Simulation summary

compound, symmetry, system, lab value, theory, remark, result
C54 TiGe2, Fddd, -, -, DFT (PBE), -, energy of formation -0.42 eV per atom
HfTiSi2, -, "(100) film, about 7 Å thick (on the ordered crystal's own axes), with W for the outermost Ti", -, DFT (PBE), -, mean distance to the nearest neighbour 2.490 Å; height between the outermost atoms 5.835 Å; distance from a replaced site to the nearest atom of the rest of the film 2.428 Å
CsRbBrI, "I4/mmm, tetragonal", -, -, PET-OMat-S (machine-learned potential), -, transverse speed of sound in a polycrystal 1.030 km/s; elastic Debye temperature 97.40 K
Ir₃Rh, "C2/m, monoclinic", "(010) surface plane, 6.8 Å thick", -, PET-OMAD-S (machine-learned potential), -, surface energy 3.05 J/m²
Si₅GeN₈, "I4̄, tetragonal", -, -, DFT (PBE), -, mean electronic relative permittivity 4.861; long-wavelength refractive index (mean over directions) 2.205; birefringence (extraordinary less ordinary index) 0.001
BiSbTe₃, -, "two-dimensional crystal, biaxial strain ε∥ = +0.8%", -, r²SCAN+D3(BJ), doubtful, ionization potential 5.33 eV
Hf₂SnS₆, "C2/m, monoclinic", "two-dimensional crystal, number of layers: 2", -, optB88-vdW, -, hole mass (harmonic mean over directions) 0.443 m_e
CdZn₅, "P6̄m2, hexagonal", -, -, DFT (PBE), -, density of states within about 0.4 eV of the Fermi level 0.287 states/eV per atom
AlGaB₂P₄, "P3m1, trigonal", "neutral Ga-on-B antisite (GaB) (site 2 of 2), cell size N_atoms = 32", -, DFT (PBEsol), -, mean outward shift of the defect site's first shell of neighbours 0.221 Å; largest shift of a host atom 0.367 Å
PbSrHfTiO₆, "Pmm2, orthorhombic", "F replacing O (FO) (next to 2 Hf), 8.33% F substitution", -, DFT (PBEsol), doubtful, lattice constant c 4.179 Å; mean distance from the doped site to its 2 nearest neighbours 2.186 Å
CoNiGeSi, "P4mm, tetragonal", "(110) surface plane, 4.4 Å thick", -, DFT (LDA), -, mean distance to the nearest neighbour 2.285 Å; distance between the film's outermost nuclei 2.356 Å; shortest distance between two atoms 2.208 Å
NbWMoC₃, "Amm2, orthorhombic", -, -, DFT (PBE), -, volume 10.8 Å³ per atom
half-Heusler YNiSb, -, "neutral Ni-on-Sb antisite (NiSb), cell size N_atoms = 24", -, B3LYP, "doubtful: the moment doesn't fit the electron count, so bands are partly filled on this k-mesh", calculated gap between filled and empty levels 0.000 eV; net spin moment of the cell 0.750 μB; largest spin moment on one atom 0.637 μB
BiSb3Se3Te3, Pm, "sheet, 2 layers", -, DFT (LDA), doubtful, ionization potential 4.97 eV
CoNiSi4, R-3m, "neutral Co-on-Ni antisite, 48-atom cell, from the pure elements", -, DFT (r2SCAN), doubtful: it includes the strain energy of another functional's geometry, defect formation energy -0.17 eV
wurtzite AlN, P63mc, "(10-10) surface, 13.5 Å film", -, DFT (LDA), doubtful: it includes the strain energy of another functional's geometry, surface energy 2.63 J/m²
CuSn4, Ccce, "(110) surface, 8.3 Å film", -, PBE+D3, doubtful: it includes the strain energy of another functional's geometry, surface energy 0.67 J/m²
CdAlGaTe₄, "I4̄, tetragonal", -, -, DFT (LDA), -, energy of formation -0.40 eV per atom
antifluorite Li2S, Fm-3m, "(110) surface, 10.1 Å film", -, BLYP, -, electron affinity 1.65 eV
OsSe₂, "Pnnm, orthorhombic", "(010) surface plane, 11.9 Å thick", -, PW91, -, ionization potential 4.92 eV
GaAl₃O₆, "R3, rhombohedral", "neutral Ga-on-Al antisite (GaAl) (site 2 of 3), cell size N_atoms = 40", -, DFT (PBEsol), -, mean outward shift of the defect site's first shell of neighbours 0.052 Å; largest shift of a host atom 0.067 Å
InAlN2, P3m1, "(11-20) surface, 6.6 Å film", -, PBE+D3(BJ), doubtful: it includes the strain energy of another functional's geometry, surface energy 1.68 J/m²
Ga₃BP₄, "P4̄3m, cubic", -, -, DFT (PBEsol), -, Vickers hardness (empirical estimate) 9.735 GPa; longitudinal speed of sound in a polycrystal 6.785 km/s; transverse speed of sound in a polycrystal 4.001 km/s; elastic Debye temperature 506.3 K
α-Ga2O3, R-3c, "(0001) surface, 13.4 Å film", "bulk Ga2O3 (α (corundum), R-3c): smallest direct gap = 5.3 eV", PBE+D4, -, calculated smallest direct gap 2.844 eV